Calculated properties

Task: estimate the RPBE ΔSCF on r2SCAN+rVV10 geometries result for a C atom (bonded to 3 H and C; one of 2 alike) of intact adsorbed AlMe2(OiPr) on Ru(0001), with a quarter layer of O in hcp hollows (2×2) (coverage 0.99 per nm²) (remark: not checked against measurements).
Answer: core-level C 1s binding-energy shift (relative to C bonded to 3 H and C in gaseous AlMe2(OiPr), after adding the adsorbate-free surface's work function) -1.02 eV

Task: estimate the PBEsol ΔSCF on r2SCAN+rVV10 geometries result for a surface Cu atom (bonded to 9 Cu, and to 2 Si of the adsorbate; 0.1 Å above the adsorbate-free surface's top heavy atom) beside intact adsorbed Si2H6 on clean Cu(111) surface (adsorbate coverage of 1.14 per nm²) (remark: its lab check passed, but had no case like this; partly dissociated, with a bond stretched by over 18%; at best metastable, as a reacted form is lower).
Answer: Cu 2p3/2 binding energy (referenced to the Fermi level, calibrated to one measured line) 933.50 eV and Cu 2p3/2 CLS relative to the substrate component 0.69 eV

Q: What does B2GP-PLYP-D3(BJ)//ωB97X-D3(BJ) give for gaseous InFCl (name: chlorofluoroindium) (remark: not checked against measurements)?
A: The IP_vert is 9.57 eV, the adiabatic ionisation energy is 8.54 eV, the E(neutral) − E(anion) with both at the neutral equilibrium geometry is 2.76 eV, the EA (adiabatic) is 3.29 eV and the vertical detachment energy of the anion is 3.68 eV.

Task: estimate the r2SCAN-D4/SMD//B3LYP-D4 with no outer waters result for the aqueous conversion of [TiBr(OH)3(H2O)2] (distorted octahedral, singlet) to [TiBr(OH)3] (tetrahedral, singlet) (balanced by liquid water) (remark: not checked against measurements).
Answer: standard Gibbs free energy change at 25 °C 8.7 kJ mol⁻¹

Task: estimate the r2SCAN+rVV10//rev-vdW-DF2 result for the surface reaction C5* (ring) → CCCCC* on Mo(110) (ring-C5: a ring of bare carbon atoms) (remark: the same calculation in rev-vdW-DF2 missed its lab check).
Answer: energy barrier for the surface reaction from the adsorbed initial state 0.36 eV

Q: What does HSE06 on r2SCAN+rVV10 geometries give for an (010)-oriented 180° domain boundary in polar orthorhombic Hf₀.₈₂₁Ti₀.₁₇₉O₂, space group Pca2_1 (tetragonal pattern in antiphase across the wall, in-register polar layers, local Pbca (space group 61) arrangement, 168-site random-alloy model, one configuration only) (remark: not checked against measurements)?
A: The domain-wall energy is 17 mJ/m² and the mean barrier for the wall to move one step, held flat (with oxygen crossing the cation plane) is 268 mJ/m².

Q: What does CCSD(T)//ωB97X-D3(BJ) give for the reaction TiF₂(NH₃)(g) + e⁻ → TiF₂⁺(g) + NH₃(g) + 2e⁻ (remark: not checked against measurements)?
A: The thermodynamic threshold (T = 0 K) is 9.13 eV.

Q: What does HISS give for a boron interstitial defect (Bᵢ) in m-HfO₂ (N↑ − N↓ equivalent to 0 μB at q = +1 and 1 μB at q = 0) (remark: one charge is never the lowest (negative U))?
A: The mass-weighted lattice relaxation ΔQ between the +1 and 0 charge states is 2.68 amu^½ Å and the maximum atomic displacement between charge states +1 and 0 is 0.24 Å.